Simulation summary

Nb14ZnSn (space group P4/mmm) was studied in optPBE-vdW, where its near-Fermi-level density of states (DOS, window half-width ≈ 0.4 eV) equals 1.071 states/eV per atom.
ordered Hf0.5Ti0.5Ir2Zn (space group P4/mmm) was studied in HSE06 (remark: doubtful), where its near-Fermi-level density of states (DOS, window half-width ≈ 0.4 eV) equals 0.098 states/eV per atom.
Within LDA+SOC, Sn incorporated on the Sb sublattice in MgAuSb (space group I-4m2) (doped with 25% tin and biaxially strained by -2% in the (001) plane) is found to have a near-Fermi-level density of states (DOS, window half-width ≈ 0.4 eV) of 0.188 states/eV per atom.
A neutral Pd vacancy (site 4 of 5) in ZrPd14Bi (space group P4/mmm) (32-atom cell) was studied in r²SCAN+D3(BJ)+SOC, where its near-Fermi-level density of states (DOS, window half-width ≈ 0.4 eV) equals 0.921 states/eV per atom.
Within HISS, HfCoSi (space group Pnma) is found to have a near-Fermi-level density of states (DOS, window half-width ≈ 0.4 eV) of 0.478 states/eV per atom.
Ti9In2GaN3 (space group P-3m1) was studied in HSE06, where its near-Fermi-level density of states (DOS, window half-width ≈ 0.4 eV) equals 0.722 states/eV per atom.
Co7Pd2Ni5 (space group P3m1) was studied in HSE12s (remark: doubtful: the run may have ended in a false, metastable or unconverged electronic or spin state), where its near-Fermi-level density of states (DOS, window half-width ≈ 0.4 eV) equals 0.296 states/eV per atom, its spin polarization P close to the Fermi level equals -28.66 % and its largest atomic spin magnetic moment equals 2.350 μB.
Within r²SCAN+rVV10, Fe incorporated on the Pt sublattice in Zr3Pt2AuAl3 (space group P31m) (site fraction 1/6) is found to have a near-Fermi-level density of states (DOS, window half-width ≈ 0.4 eV) of 0.423 states/eV per atom.
Fe4Co3Ni (space group Pmmm) was studied in r²SCAN+rVV10, where its near-Fermi-level density of states (DOS, window half-width ≈ 0.4 eV) equals 0.679 states/eV per atom, its spin polarization P close to the Fermi level equals -60.36 % and its largest atomic spin magnetic moment equals 3.106 μB.
Ti3Pd5 (space group P4/mmm) was studied in LDA, where its near-Fermi-level density of states (DOS, window half-width ≈ 0.4 eV) equals 0.818 states/eV per atom.
Within LAK, Cr3MoC2 (space group Fmm2) is found to have a near-Fermi-level density of states (DOS, window half-width ≈ 0.4 eV) of 0.765 states/eV per atom.
Hg incorporated on the Ga sublattice in Cr2GaC MAX phase (space group P6_3/mmc) (site fraction 1/8) was studied in r2SCAN (remark: doubtful), where its near-Fermi-level density of states (DOS, window half-width ≈ 0.4 eV) equals 0.607 states/eV per atom, its spin polarization P close to the Fermi level equals 36.57 % and its net spin magnetization integrated over the cell equals 21.4 μB.
Within LDA, Co3Ga4 (space group R-3m) is found to have a near-Fermi-level density of states (DOS, window half-width ≈ 0.4 eV) of 0.711 states/eV per atom.
A neutral Ti-on-Ni antisite in TiNiAl2 (space group P4/mmm) (32-atom cell) was studied in PBEsol, where its near-Fermi-level density of states (DOS, window half-width ≈ 0.4 eV) equals 0.644 states/eV per atom.
VSe2 (space group C2/m) was studied in rMS-RPBEl, where its near-Fermi-level density of states (DOS, window half-width ≈ 0.4 eV) equals 0.573 states/eV per atom.
Within PBEsol, a substitutional Hg atom in hexagonal close-packed Al (site fraction 1/48) is found to have a near-Fermi-level density of states (DOS, window half-width ≈ 0.4 eV) of 0.436 states/eV per atom.
A neutral Al-on-Mg antisite in CaMgAl4 (space group F-43m) (48-atom cell) was studied in HSE06 (remark: doubtful), where its near-Fermi-level density of states (DOS, window half-width ≈ 0.4 eV) equals 0.471 states/eV per atom.
Ca2Mg3ZnIn (space group P-1) was studied in PBEsol, where its near-Fermi-level density of states (DOS, window half-width ≈ 0.4 eV) equals 0.538 states/eV per atom and its mixing energy relative to Ca2Mg3Zn2 and Ca2Mg3In2 in the C2/m structure equals 4.412 meV per atom.
Cd incorporated on the In sublattice (2-fold site) in In2SnBi2 (space group C2/m) (site fraction 1/12) was studied in PBEsol (remark: doubtful), where its near-Fermi-level density of states (DOS, window half-width ≈ 0.4 eV) equals 0.452 states/eV per atom.
Within HSE06, Sn incorporated on the Al sublattice (6-fold site) in La3NiAl5 (space group P-62m) (10% Sn-doped) is found to have a near-Fermi-level density of states (DOS, window half-width ≈ 0.4 eV) of 0.404 states/eV per atom.
Within MS-PBEl, a neutral As-on-In antisite (next to 6 As) in In3As2Sb (space group P-3m1) (24-atom host supercell) is found to have a near-Fermi-level density of states (DOS, window half-width ≈ 0.4 eV) of 0.436 states/eV per atom.
A neutral vacant Sb site (4-fold site) in Ca2Rh4InSb3 (space group P-4m2) (30-atom host supercell) was studied in HSEsol, where its near-Fermi-level density of states (DOS, window half-width ≈ 0.4 eV) equals 0.447 states/eV per atom.
LaRu2AlO6 (space group Pmn2_1) was studied in r2SCAN, where its near-Fermi-level density of states (DOS, window half-width ≈ 0.4 eV) equals 0.585 states/eV per atom.
Within mBEEF, a neutral vacant Ge site in Mg2Cu3Ge (space group R-3m) (24-atom host supercell) is found to have a near-Fermi-level density of states (DOS, window half-width ≈ 0.4 eV) of 0.315 states/eV per atom.
Ti8Al2C3N3 (space group P3m1) was studied in PBEsol, where its near-Fermi-level density of states (DOS, window half-width ≈ 0.4 eV) equals 0.421 states/eV per atom, its Voigt–Reuss–Hill shear modulus equals 138.7 GPa, its Hill-averaged Young's modulus equals 336.4 GPa, its elastic stiffness constant C11 equals 392.6 GPa, its elastic stiffness constant C12 equals 86.26 GPa and its elastic stiffness constant C13 equals 116.8 GPa.
Within r2SCAN, a neutral vacant Sc site (site 1 of 2) in MgSc4In3 (space group Pmma) (32-atom host supercell) is found to have a near-Fermi-level density of states (DOS, window half-width ≈ 0.4 eV) of 0.750 states/eV per atom.
A neutral Se vacancy in NbWS3Se (space group Pm) (36-atom cell) was studied in optB88-vdW, where its near-Fermi-level density of states (DOS, window half-width ≈ 0.4 eV) equals 0.382 states/eV per atom.
Within r2SCAN, a neutral Si-on-Pd antisite in HfPd2Si2 (space group I4/mmm) (25-atom host supercell) is found to have a near-Fermi-level density of states (DOS, window half-width ≈ 0.4 eV) of 0.331 states/eV per atom.
Within PBEsol, Se incorporated on the N sublattice (site 6 of 6) in HfZr4TiN6 (space group P4mm) (site fraction 1/24) is found to have a near-Fermi-level density of states (DOS, window half-width ≈ 0.4 eV) of 0.360 states/eV per atom.
Ag incorporated on the Cu sublattice in ScPd2Cu (space group P4/mmm) (site fraction 1/8) was studied in r2SCAN, where its near-Fermi-level density of states (DOS, window half-width ≈ 0.4 eV) equals 0.377 states/eV per atom.
Within MS-B86bl, Rh5Sn3 (space group Cmmm) is found to have a near-Fermi-level density of states (DOS, window half-width ≈ 0.4 eV) of 0.473 states/eV per atom.
Within r2SCAN, CaGa3Al (space group I4mm) is found to have a near-Fermi-level density of states (DOS, window half-width ≈ 0.4 eV) of 0.223 states/eV per atom.